First-principles data

Formula, System, Theory, Remark, Result
N2H4 on Ru(10-15) precovered with 1.8 ethylbenzene molecules per nm², "1.69 nm² cell, PhEt: ethylbenzene", r2SCAN+rVV10//rev-vdW-DF2, the same calculation in rev-vdW-DF2 missed its lab check on clean surfaces, energy of adsorption (negative = exothermic) -1.54 eV
PF3 adsorbate on the Si-terminated (011) surface of PtSi (axis setting b < a < c) precovered with 10.1 Si atoms per nm², surface cell area 1.58 nm², r2SCAN+rVV10//rev-vdW-DF2, the same calculation in rev-vdW-DF2 missed its lab check on clean surfaces, energy of adsorption (negative = exothermic) -0.35 eV
O3(ads) on bare monoclinic-phase ZrO2(001), "molecular adsorbate, areal density 0.93 nm⁻²", rev-vdW-DF2//r2SCAN+rVV10, "the surface is metastable, as it has a lower form; at best metastable, as a reacted form is lower in r2SCAN+rVV10; a bond of the surface opens", "adsorption energy, defined as E(adsorbate/surface) − E(surface) − E(free adsorbate) -1.39 eV"
RuO4 on hydroxylated monoclinic HfO2(001) with 7.6 bridging OH per nm², "molecular adsorbate, areal density 0.95 nm⁻²", RPA@PBEsol//r2SCAN+rVV10, not checked against measurements, "adsorption energy, defined as E(adsorbate/surface) − E(surface) − E(free adsorbate) -0.48 eV"
HCl on the mixed aluminum/ruthenium-terminated RuAl (110) surface, -, optB88-vdW//rev-vdW-DF2, the same calculation in rev-vdW-DF2 missed its lab check, energy of adsorption (negative = exothermic) -0.42 eV
Ni(CH2CHCH2)2 on Ni/Si-terminated NiSi(111) in the presence of preadsorbed CH3 (5.2 × 10¹⁴ cm⁻²), surface cell area 1.16 nm², rev-vdW-DF2, this method missed its lab check on clean surfaces, energy of adsorption (negative = exothermic) -0.48 eV
Co(EtCp)2 adsorbed on Si-terminated CoSi2(111) precovered with 4.0 CH3 per nm², surface cell area 1.49 nm², rev-vdW-DF2, "this method missed its lab check on clean surfaces; includes a transfer of charge that depends on the cell, and is probably overstated", energy of adsorption (negative = exothermic) -1.26 eV; coverage-induced change in adsorption energy from the clean surface (positive if weaker) 0.59 eV
"AlCl3 on Cp-covered Al3Sc(111) (mixed Al/Sc termination, initially 3.0 Cp ligands per nm²)", surface cell area 2.03 nm², rev-vdW-DF2, this method missed its lab check on clean surfaces; the surface itself rearranges; may include a further rebuilding of the surface, energy of adsorption (negative = exothermic) -1.43 eV